Computed values

With r2SCAN meta-GGA, we obtain for hcp silver (external pressure of 3 GPa) a resistivity ρ at 300 K of 1.7 μΩ-cm. When Ag (fcc, Fm-3m) at ambient pressure is measured, the resistivity is 1.6 μΩ cm (293 K).